Simulation summary

Formula  Space group  System  Functional  Result
hexagonal ordered Ta0.5Nb0.5Pd3  P-6m2  biaxially strained by -1% in the (11-20) plane  BEEF-vdW  average DOS within approximately ±0.2 eV of the Fermi level 0.545 states/eV per atom
tetragonal MgAg2Sn  P4/mmm  -  LDA  bulk modulus K 90 GPa